According to r2SCAN+D3(BJ), substitutional Sb on the Te site (Sb_Te) (site 1 of 3) in MoVSeTe3 (space group P3m1) (1 in 12) has a substitution energy of 1.26 eV.
At the PBEsol level, Pd substituting for Ir in A15 Ti3Ir (space group Pm-3n) (1 in 8) (remark: doubtful: it includes the strain energy of another functional's geometry) shows a substitution energy of 0.86 eV.
According to PBE, substitutional As on the P site (As_P) in GaP (space group I-4m2) (under +2.4% of biaxial strain in the (001) plane, 1 in 16) has a substitution energy of 0.14 eV.
At the PBEsol level, substitutional Cu on the Au site (Cu_Au) in β-Ti3Au (space group Pm-3n) (1 in 8) shows a substitution energy of 1.37 eV.
According to PBEsol, substitutional Sb on the Si site (Sb_Si) in TiSiO4 (space group F-43m) (1 in 4) has a substitution energy of 6.18 eV.
According to PBE, substitutional Ta on the Hf site (Ta_Hf) in ordered Hf0.5Zr0.5SiO4 (space group I-4m2) (1 in 4) (remark: doubtful) has a substitution energy of 3.86 eV.
According to PET-MAD-S 1.6 (machine-learned potential), substitutional P on the Se site (P_Se) (site 3 of 4) in PtSSe (space group P3m1) (1 in 12) (remark: doubtful: it includes the strain energy of another functional's geometry) has a substitution energy of 0.56 eV.
According to PET-OMat-S (machine-learned potential), substitutional B on the Si site (B_Si) (next to 4 Si) in ordered Ge0.25Si0.75 (space group P-4m2) (1 in 24) has a substitution energy of 0.47 eV.
At the PET-OMat-S (machine-learned potential) level, substitutional H on the C site (H_C) in Nb4CN3 (space group Cmm2) (1 in 4) shows a substitution energy of 1.71 eV.
According to r2SCAN+D3(BJ), Lu substituting for Ba in tetragonal BaO2 (space group I4/mmm) (1 in 8) (remark: doubtful: it includes the strain energy of another functional's geometry) has a substitution energy of -0.97 eV.
According to PBE+D3(BJ), Br substituting for Se (site 2 of 2) in WSSe (space group P-6m2) (1 in 16) (remark: doubtful: the cell isn't fully relaxed) has a substitution energy of 1.31 eV.
According to LDA, Sn substituting for P (5-fold site) in AgP2 (space group P21/c) (1 in 16) (remark: doubtful: it includes the strain energy of another functional's geometry) has a substitution energy of 0.78 eV.
According to revTPSS, substitutional Sb on the Te site (Sb_Te) in MoReS3Te (space group P3m1) (1 in 4) (remark: doubtful: it includes the strain energy of another functional's geometry) has a substitution energy of -0.27 eV.
At the LDA level, Cl substituting for S (site 1 of 3) in Mo2S3Se (space group P3m1) (1 in 12) (remark: doubtful: it includes the strain energy of another functional's geometry) shows a substitution energy of 1.05 eV.
At the r2SCAN+rVV10 level, substitutional Bi on the S site (Bi_S) (site 1 of 2) in ordered HgS0.5Se0.5 (space group P3m1) (1 in 8) (remark: doubtful: it includes the strain energy of another functional's geometry) shows a substitution energy of 1.80 eV.
At the PBEsol level, substitutional F on the O site (F_O) (site 3 of 5) in In2GeSiO7 (space group Cm) (1 in 21) shows a substitution energy of 0.53 eV.
At the MACE-MPA-0+D3(BJ) (machine-learned potential) level, substitutional P on the Se site (P_Se) in SbSeI (space group Pnma) (1 in 8) shows a substitution energy of 1.32 eV.
According to r2SCAN, substitutional C on the N site (C_N) in B1 ZrN (1 in 16) (remark: doubtful) has a substitution energy of 1.34 eV.
At the r2SCAN level, substitutional Ta on the Nb site (Ta_Nb) in NbSi2 (space group P3112) (1 in 9) shows a substitution energy of 0.25 eV.
According to WC, substitutional Cd on the Mg site (Cd_Mg) in Ca2Mg3In (space group R-3m) (1 in 12) (remark: doubtful: it includes the strain energy of another functional's geometry) has a substitution energy of -0.43 eV.
At the PBE level, substitutional Mg on the Ca site (Mg_Ca) in CaGaN (space group P4/nmm) (1 in 8) (remark: doubtful) shows a substitution energy of 1.21 eV.
According to PET-OMAD-S (machine-learned potential), substitutional As on the P site (As_P) in zinc blende InP (1 in 16) has a substitution energy of 0.03 eV.
At the LDA level, Au substituting for Pt in PtNiAl2 (space group I4/mmm) (1 in 8) (remark: doubtful: it includes the strain energy of another functional's geometry) shows a substitution energy of 1.44 eV.
At the PBEsol level, substitutional Pb on the Ti site (Pb_Ti) (site 2 of 2) in ordered Hf0.25Ti0.75N (space group R-3m) (1 in 12) shows a substitution energy of 9.03 eV.